First-principles data

Ta on Al's site in wurtzite AlN (P63mc) (charge -1, spin 3/2, about Cs symmetry, nucleus: Ta with 5 N at 2.08 to 2.79 Å, part of the defect and with the most spin) was studied in HSE (remark: transition-metal guests' couplings missed their lab check; sensitive to the k-mesh; much of the isotropic part may be the PAW potential's error; the PAW potential made test molecules' isotropic parts too large; rough, as it's sensitive to the k-mesh; the orbital term is left out, and may be large; the isotropic part lacks core polarization; in a test radical the isotropic part was over 25% off the all-electron value), where its smallest-magnitude principal value of the ¹⁸¹Ta hyperfine coupling tensor equals -18.6 MHz, its tantalum-181 hyperfine A-tensor principal value of intermediate magnitude equals -97.1 MHz and its principal ¹⁸¹Ta hyperfine coupling constant (largest in magnitude) equals -110 MHz.